[r²SCAN] PtHg (P4/mmm): Pt 5d contribution to N(E_F) in states per eV per Pt atom = 0.20, Hg 5d contribution to N(E_F) in states per eV per Hg atom = 0.021
[r²SCAN] Sr₂Ag₅Zn₄ intermetallic (Fmmm): Sr 4d contribution to N(E_F) in states per eV per Sr atom = 0.55, Ag 4d contribution to N(E_F) in states per eV per Ag atom = 0.040, Zn 3d contribution to N(E_F) in states per eV per Zn atom = 0.005
[r²SCAN] LaMg11Rh (C2/m): La 5d contribution to N(E_F) in states per eV per La atom = 1.74, La 4f contribution to N(E_F) in states per eV per La atom = 0.10, Rh 4d contribution to N(E_F) in states per eV per Rh atom = 0.62
[r²SCAN] calcium yttrium indium oxide Ca₂YInO (P4/mmm): Ca 3d contribution to N(E_F) in states per eV per Ca atom = 0.078, Y 4d contribution to N(E_F) in states per eV per Y atom = 0.15, In 5s contribution to N(E_F) in states per eV per In atom = 0.002, In 5p contribution to N(E_F) in states per eV per In atom = 0.047, O 2p contribution to N(E_F) in states per eV per O atom = 0.001
[r²SCAN] TiPd₆Al intermetallic (P4/mmm): Ti 3d contribution to N(E_F) in states per eV per Ti atom = 0.36, Pd 4d contribution to N(E_F) in states per eV per Pd atom = 0.38, Al 3p contribution to N(E_F) in states per eV per Al atom = 0.098
[r²SCAN] Dy3Tl5 (Cmcm): Dy 5d contribution to N(E_F) in states per eV per Dy atom = 0.70, Tl 6s contribution to N(E_F) in states per eV per Tl atom = 0.035, Tl 6p contribution to N(E_F) in states per eV per Tl atom = 0.28
[r²SCAN+U] yttrium iron ruthenium oxide Y₂FeRuO₇ (Imma): Y 4d contribution to N(E_F) in states per eV per Y atom = 0.001, Fe 3d contribution to N(E_F) in states per eV per Fe atom = 0.004, Ru 4d contribution to N(E_F) in states per eV per Ru atom = 0.045, O 2p contribution to N(E_F) in states per eV per O atom = 0.005
[r²SCAN+rVV10] GaSbTe2 (R-3m): Ga 4s contribution to N(E_F) in states per eV per Ga atom = 0.005, Ga 4p contribution to N(E_F) in states per eV per Ga atom = 0.033, Sb 5s contribution to N(E_F) in states per eV per Sb atom = 0.001, Sb 5p contribution to N(E_F) in states per eV per Sb atom = 0.060, Te 5s contribution to N(E_F) in states per eV per Te atom = 0.001, Te 5p contribution to N(E_F) in states per eV per Te atom = 0.014
[r²SCAN] NiPd₈Au₂ intermetallic (P-1): Ni 3d contribution to N(E_F) in states per eV per Ni atom = 0.60, Pd 4d contribution to N(E_F) in states per eV per Pd atom = 0.94, Au 5d contribution to N(E_F) in states per eV per Au atom = 0.24
[r²SCAN] La₂MgIr₃Al₄ intermetallic (P-4m2): La 5d contribution to N(E_F) in states per eV per La atom = 0.96, La 4f contribution to N(E_F) in states per eV per La atom = 0.11, Ir 5d contribution to N(E_F) in states per eV per Ir atom = 0.56, Al 3p contribution to N(E_F) in states per eV per Al atom = 0.69
[r²SCAN] TiNiRuZn intermetallic (Pmmm): Ti 3d contribution to N(E_F) in states per eV per Ti atom = 0.28, Ni 3d contribution to N(E_F) in states per eV per Ni atom = 0.14, Ru 4d contribution to N(E_F) in states per eV per Ru atom = 0.12, Zn 3d contribution to N(E_F) in states per eV per Zn atom = 0.009
[r²SCAN] ErCr₄Al₈ intermetallic (I4/mmm): Er 5d contribution to N(E_F) in states per eV per Er atom = 0.42, Cr 3d contribution to N(E_F) in states per eV per Cr atom = 0.42, Al 3p contribution to N(E_F) in states per eV per Al atom = 0.14